Computed values

| formula | system | theory | remark | common logarithm of the transition-state theory (TST) rate per bond per second in 1 molar etchant at 80 °C |
|---|---|---|---|---|
| wet-etch step in which aqueous F⁻ breaks the Sc-O bond of the Sc2O3 cluster model Sc(OH)F(H2O)-OSc(OH)2(H2O) | 3 additional explicit water molecules, 1 M etchant, pathway in which the metal first binds the incoming group | r2SCAN-D4/SMD//B3LYP-D4 | this method missed its lab check; the change with temperature is unreliable; the metal has fewer neighbors than in many solids, so may react far more easily than its film; the metal may hold too few waters; ωB97M-V's barriers on metals are below measured ones; forms with a further bridge, which can be much lower, were left out | 7.0 |